Simulation summary

A La–F defect pair (La$_\text{Ca}$–F$_\text{i}$) in fluorite CaF$_2$ (lowest formation energy configuration for each q) was studied in r2SCAN (remark: not checked against measurements), where its relaxation volume (charge 0) equals 14.3 Å³, its slope of the formation energy with tensile biaxial strain in the (001) plane (charge 0, minimum over orientations) equals -126 meV/%, its slope of the formation energy with tensile biaxial strain in the (001) plane (charge 0, maximum over orientations) equals -110 meV/%, its slope of the formation energy with tensile strain under uniaxial stress along [110] (charge 0, minimum over orientations) equals -33 meV/% and its slope of the formation energy with tensile strain under uniaxial stress along [110] (charge 0, maximum over orientations) equals -29 meV/%.
An Ag–H defect pair (Ag$_\text{Zn}$–H$_\text{i}$) in zinc-blende SZn (lowest formation energy configuration for each q) was studied in DD-r2SCAN (remark: the pair may not be bound; not checked against measurements), where its relaxation volume (charge -2, Fermi level at the valence band top) equals 12.9 Å³, its relaxation volume (charge -2, Fermi level at the conduction band bottom) equals -6.9 Å³, its slope of the formation energy with tensile biaxial strain in the (001) plane (charge -2, Fermi level at the valence band top, minimum over orientations) equals -52 meV/%, its slope of the formation energy with tensile biaxial strain in the (001) plane (charge -2, Fermi level at the valence band top, maximum over orientations) equals -50 meV/%, its slope of the formation energy with tensile strain under uniaxial stress along [110] (charge -2, Fermi level at the valence band top, minimum over orientations) equals -39 meV/% and its slope of the formation energy with tensile strain under uniaxial stress along [110] (charge -2, Fermi level at the valence band top, maximum over orientations) equals -12 meV/%.
Within r2SCAN, O in an interstitial position (O$_\text{i}$) in trigonal vanadium nitride V$_2$N [P$\bar{3}$1m] (alternative low-energy site, O kicks out a host N atom and occupies its site, coordinated by 6 V and 1 N, 0.17 Å from the nearest ideal N position, with host N displaced off-lattice) (remark: rough, from a coarse k-mesh) is found to have a relaxation volume of 4.5 Å³.
Within DD-r2SCAN, La on Hf's site next to a vacancy of O in HfSiO4 [I41/amd] (in its lowest form at each charge) (remark: not checked against measurements) is found to have a relaxation volume (charge -2, Fermi level at the valence band top) of 14.3 Å³ and a relaxation volume (charge -2, Fermi level at the conduction band bottom) of 6.5 Å³.
Within r2SCAN, a Mg-on-In substitution (Mg$_\text{In}$) in zinc-blende InP (lowest formation energy configuration for each q) is found to have a relaxation volume (charge -1, Fermi level at the valence band top) of -3.2 Å³, a relaxation volume (charge -1, Fermi level at the conduction band bottom) of -16.9 Å³, a slope of the formation energy with tensile biaxial strain in the (001) plane (charge -1, Fermi level at the valence band top) of 12 meV/% and a slope of the formation energy with tensile strain under uniaxial stress along [110] (charge -1, Fermi level at the valence band top) of 6 meV/%.
Ni in an interstitial position (Ni$_\text{i}$) in zinc-blende GaP [F$\bar{4}$3m] (ground-state configuration along the migration path) was studied in PBEsol (remark: not checked against measurements), where its relaxation volume (charge 0) equals 5.1 Å³.
Within DD-r2SCAN, a Sc–Sr defect pair (Sc$_\text{Hf}$–Sr$_\text{Hf}$) in o-HfO$_2$ [Pca2$_1$] (lowest formation energy configuration for each q) (remark: the pair may not be bound; not checked against measurements) is found to have a relaxation volume (charge -3, Fermi level at the valence band top) of 16.7 Å³, a relaxation volume (charge -3, Fermi level at the conduction band bottom) of 11.3 Å³, a slope of the formation energy with tensile biaxial strain in the (001) plane (charge -3, Fermi level at the valence band top) of -312 meV/% and a slope of the formation energy with tensile strain under uniaxial stress along [100] (charge -3, Fermi level at the valence band top) of -28 meV/%.
An O–vacancy defect pair (O$_\text{i}$–Vac$_\text{Hf}$) in tetragonal hafnium silicide Hf$_2$Si [I4/mcm] was studied in r2SCAN, where its relaxation volume (192-site supercell) equals 2.2 Å³, its distance from the defect atom to the nearest Hf atom equals 2.00 Å and its distance from the O defect atom to the center of the vacant site equals 1.75 Å.
An Au–Na defect pair (Au$_\text{Si}$–Na$_\text{i}$) in c-Si (lowest formation energy configuration for each q) was studied in r2SCAN (remark: the spin is unsure), where its relaxation volume (charge 0) equals 16.3 Å³, its slope of the formation energy with tensile biaxial strain in the (001) plane (charge 0, minimum over orientations) equals -283 meV/%, its slope of the formation energy with tensile biaxial strain in the (001) plane (charge 0, maximum over orientations) equals -46 meV/%, its slope of the formation energy with tensile strain under uniaxial stress along [110] (charge 0, minimum over orientations) equals -137 meV/% and its slope of the formation energy with tensile strain under uniaxial stress along [110] (charge 0, maximum over orientations) equals -22 meV/%.
A Hg-on-Sn substitution (Hg$_\text{Sn}$) in cassiterite (O$_2$Sn) (lowest formation energy configuration for each q) was studied in HSE06 (remark: not checked against measurements), where its relaxation volume (charge +1, Fermi level at the valence band top) equals 1.0 Å³ and its relaxation volume (charge +1, Fermi level at the conduction band bottom) equals 9.8 Å³.
A Sn–vacancy defect pair (Sn$_\text{In}$–Vac$_\text{Ga}$) in CuAu-type As$_2$GaIn (ordered alloy, lowest-energy configuration for each charge state) was studied in DD-r2SCAN (remark: not checked against measurements), where its relaxation volume (charge -1, Fermi level at the valence band top) equals -12.4 Å³, its relaxation volume (charge -1, Fermi level at the conduction band bottom) equals -28.3 Å³, its slope of the formation energy with tensile biaxial strain in the (001) plane (charge -1, Fermi level at the valence band top) equals 44 meV/%, its slope of the formation energy with tensile strain under uniaxial stress along [100] of the tetragonal cell (charge -1, Fermi level at the valence band top, minimum over orientations) equals 14 meV/% and its slope of the formation energy with tensile strain under uniaxial stress along [100] of the tetragonal cell (charge -1, Fermi level at the valence band top, maximum over orientations) equals 29 meV/%.
B migration by the interstitial mechanism in MoP [P-6m2] (at the highest saddle for diffusion in three dimensions, B next to 2 P and 2 Mo) was studied in r2SCAN (remark: rough, from a coarse k-mesh), where its relaxation volume equals 11.9 Å³.
Within PBEsol, a Li-on-Zr substitution (Li$_\text{Zr}$) in rock-salt NZr [Fm$\bar{3}$m] (remark: not checked against measurements) is found to have a relaxation volume of -3.2 Å³, a slope of the formation energy with tensile biaxial strain in the (001) plane of 85 meV/% and a slope of the formation energy with tensile strain under uniaxial stress along [100] of 36 meV/%.
A Zn–Zn defect pair (Zn$_\text{Cu}$–Zn$_\text{Cu}$) in cubic copper oxide Cu$_2$O [Pn$\bar{3}$m] (lowest formation energy configuration for each q) was studied in HSE06 (remark: not checked against measurements), where its relaxation volume (charge +1, Fermi level at the valence band top) equals 6.3 Å³ and its relaxation volume (charge +1, Fermi level at the conduction band bottom) equals 10.1 Å³.
Within DD-r2SCAN, a Li–vacancy defect pair (Li$_\text{Zn}$–Vac$_\text{Se}$) in zinc-blende SeZn [F$\bar{4}$3m] (lowest formation energy configuration for each q) (remark: not checked against measurements) is found to have a relaxation volume (charge -1, Fermi level at the valence band top) of -18.7 Å³, a relaxation volume (charge -1, Fermi level at the conduction band bottom) of -29.9 Å³, a slope of the formation energy with tensile biaxial strain in the (001) plane (charge -1, Fermi level at the valence band top, minimum over orientations) of 47 meV/%, a slope of the formation energy with tensile biaxial strain in the (001) plane (charge -1, Fermi level at the valence band top, maximum over orientations) of 100 meV/%, a slope of the formation energy with tensile strain under uniaxial stress along [110] (charge -1, Fermi level at the valence band top, minimum over orientations) of 19 meV/% and a slope of the formation energy with tensile strain under uniaxial stress along [110] (charge -1, Fermi level at the valence band top, maximum over orientations) of 82 meV/%.
A Zr–vacancy defect pair (Zr$_\text{Si}$–Vac$_\text{O}$) in α-quartz O$_2$Si (lowest formation energy configuration for each q) was studied in DD-r2SCAN (remark: not checked against measurements), where its relaxation volume (charge -1, Fermi level at the valence band top) equals 18.7 Å³ and its relaxation volume (charge -1, Fermi level at the conduction band bottom) equals -1.9 Å³.
A N–P defect pair (N$_\text{O}$–P$_\text{Ge}$) in α-quartz GeO$_2$ [P3$_1$21] (lowest formation energy configuration for each q) was studied in HSE06 (remark: the pair may not be bound; not checked against measurements), where its relaxation volume (charge +1, Fermi level at the valence band top) equals -10.3 Å³ and its relaxation volume (charge +1, Fermi level at the conduction band bottom) equals -1.3 Å³.
Within DD-r2SCAN, Nb on Zr's site next to a vacancy of O in monoclinic ZrO2 [P21/c] (in its lowest form at each charge) (remark: not checked against measurements) is found to have a relaxation volume (charge -1, Fermi level at the valence band top) of 0.8 Å³ and a relaxation volume (charge -1, Fermi level at the conduction band bottom) of 0.5 Å³.
Within r2SCAN, substitutional Cl (Cl_Ti) in the off-centre configuration in orthorhombic titanium silicide TiSi$_2$ [Fddd] (a < b < c axis setting) (remark: another form may be the real one; only metastable, as the same atoms are lower as a pair) is found to have a relaxation volume (192-site supercell) of 12.4 Å³, a distance from the defect atom to the nearest Si atom of 2.23 Å, a displacement of the Cl defect atom from the center of its site of 1.07 Å and a Bader charge of the Cl defect atom of -0.97 e.
Within DD-r2SCAN, P on Ge's site next to Sb on Ge's site in diamond-cubic Ge [Fd-3m] (in its lowest form at each charge) is found to have a relaxation volume (charge 0) of 9.4 Å³, a slope of the formation energy with tensile biaxial strain in the (001) plane (charge 0) of -57 meV/%, a slope of the formation energy with tensile strain under uniaxial stress along [110] (charge 0, minimum over orientations) of -58 meV/% and a slope of the formation energy with tensile strain under uniaxial stress along [110] (charge 0, maximum over orientations) of 2 meV/%.
Within HSE06, a B–Ca defect pair (B$_\text{Al}$–Ca$_\text{Al}$) in w-AlN (lowest formation energy configuration for each q) (remark: not checked against measurements) is found to have a relaxation volume (charge -1, Fermi level at the valence band top) of 6.4 Å³, a relaxation volume (charge -1, Fermi level at the conduction band bottom) of -0.6 Å³, a slope of the formation energy with tensile biaxial strain in the (001) plane (charge -1, Fermi level at the valence band top) of -340 meV/%, a slope of the formation energy with tensile strain under uniaxial stress along [100] (charge -1, Fermi level at the valence band top, minimum over orientations) of -168 meV/% and a slope of the formation energy with tensile strain under uniaxial stress along [100] (charge -1, Fermi level at the valence band top, maximum over orientations) of -26 meV/%.
Within r2SCAN, one F atom captured by the Si monovacancy in tetragonal molybdenum silicide MoSi$_2$ [I4/mmm] (F coordinated by 1 Mo and 4 Si) (remark: rough, from a coarse k-mesh) is found to have a relaxation volume of 1.2 Å³.
A Mg–vacancy defect pair (Mg$_\text{Ga}$–Vac$_\text{As}$) in zinc-blende AsGa (lowest formation energy configuration for each q) was studied in DD-r2SCAN (remark: the spin is unsure), where its relaxation volume (charge -2, Fermi level at the valence band top) equals -19.2 Å³, its relaxation volume (charge -2, Fermi level at the conduction band bottom) equals -55.7 Å³, its slope of the formation energy with tensile biaxial strain in the (001) plane (charge -2, Fermi level at the valence band top, minimum over orientations) equals 34 meV/%, its slope of the formation energy with tensile biaxial strain in the (001) plane (charge -2, Fermi level at the valence band top, maximum over orientations) equals 239 meV/%, its slope of the formation energy with tensile strain under uniaxial stress along [110] (charge -2, Fermi level at the valence band top, minimum over orientations) equals -15 meV/% and its slope of the formation energy with tensile strain under uniaxial stress along [110] (charge -2, Fermi level at the valence band top, maximum over orientations) equals 141 meV/%.
Within r2SCAN, Zn on Al's site next to Zn on Al's site in α-Al2O3 [R-3c] (in its lowest form at each charge) (remark: not checked against measurements) is found to have a relaxation volume (charge -1, Fermi level at the valence band top) of 9.3 Å³ and a relaxation volume (charge -1, Fermi level at the conduction band bottom) of 1.4 Å³.
An Al–B defect pair (Al$_\text{Si}$–B$_\text{Si}$) in 3C-CSi (lowest formation energy configuration for each q) was studied in HSE06 (remark: the pair may not be bound; not checked against measurements), where its relaxation volume (charge -2, Fermi level at the valence band top) equals -2.1 Å³, its relaxation volume (charge -2, Fermi level at the conduction band bottom) equals -1.3 Å³, its slope of the formation energy with tensile biaxial strain in the (001) plane (charge -2, Fermi level at the valence band top, minimum over orientations) equals 34 meV/%, its slope of the formation energy with tensile biaxial strain in the (001) plane (charge -2, Fermi level at the valence band top, maximum over orientations) equals 43 meV/%, its slope of the formation energy with tensile strain under uniaxial stress along [110] (charge -2, Fermi level at the valence band top, minimum over orientations) equals 16 meV/% and its slope of the formation energy with tensile strain under uniaxial stress along [110] (charge -2, Fermi level at the valence band top, maximum over orientations) equals 25 meV/%.
N on O's site next to Sn on Ga's site in β-Ga2O3 [C2/m] (in its lowest form at each charge) was studied in r2SCAN (remark: not checked against measurements), where its relaxation volume (charge +1, Fermi level at the valence band top) equals 8.3 Å³ and its relaxation volume (charge +1, Fermi level at the conduction band bottom) equals 15.5 Å³.
Ge on Y's site next to interstitial H in cubic Y2O3 [Ia-3] (in its lowest form at each charge) was studied in HSE06 (remark: not checked against measurements), where its relaxation volume (charge 0) equals 7.6 Å³, its slope of the formation energy with tensile biaxial strain in the (001) plane (charge 0, minimum over orientations) equals -100 meV/%, its slope of the formation energy with tensile biaxial strain in the (001) plane (charge 0, maximum over orientations) equals -23 meV/%, its slope of the formation energy with tensile strain under uniaxial stress along [110] (charge 0, minimum over orientations) equals -45 meV/% and its slope of the formation energy with tensile strain under uniaxial stress along [110] (charge 0, maximum over orientations) equals 7 meV/%.
Interstitial C next to a vacancy of Al in Al3Zr [Pm-3m] was studied in r2SCAN, where its relaxation volume (216-site supercell) equals 6.4 Å³, its distance from the defect atom to the nearest Al atom equals 1.97 Å, its distance from the C defect atom to the center of the vacant site equals 2.11 Å and its Bader charge of the C defect atom equals -2.87 e.
Within DD-r2SCAN, an Al–F defect pair (Al$_\text{Si}$–F$_\text{O}$) in zircon (O$_4$SiZr) (lowest formation energy configuration for each q) (remark: not checked against measurements) is found to have a relaxation volume (charge +1, Fermi level at the valence band top) of 5.1 Å³ and a relaxation volume (charge +1, Fermi level at the conduction band bottom) of 9.4 Å³.
Within r2SCAN, an O–vacancy defect pair (O$_\text{i}$–Vac$_\text{Al}$) in cubic intermetallic Al$_3$Lu [Pm$\bar{3}$m] (in a hole beside the vacant site) (remark: another form may be the real one) is found to have a relaxation volume (216-site supercell) of 6.1 Å³, a distance from the defect atom to the nearest Al atom of 1.92 Å, a distance from the O defect atom to the center of the vacant site of 2.28 Å and a Bader charge of the O defect atom of -1.83 e.
An Al–N defect pair (Al$_\text{Zn}$–N$_\text{O}$) in B4 OZn (lowest formation energy configuration for each q) was studied in HSE06 (remark: not checked against measurements), where its relaxation volume (charge 0) equals -3.5 Å³, its slope of the formation energy with tensile biaxial strain in the (001) plane (charge 0) equals 35 meV/%, its slope of the formation energy with tensile strain under uniaxial stress along [100] (charge 0, minimum over orientations) equals 9 meV/% and its slope of the formation energy with tensile strain under uniaxial stress along [100] (charge 0, maximum over orientations) equals 11 meV/%.
P migration by the interstitial mechanism in Ni2Al3 [P-3m1] (at rest P takes a site of Al and pushes that atom out, at the highest saddle for diffusion within the (001) plane, P next to 3 Ni and 6 Al, host Al displaced off the lattice sites) was studied in r2SCAN (remark: rough, from a coarse k-mesh), where its relaxation volume equals 9.6 Å³.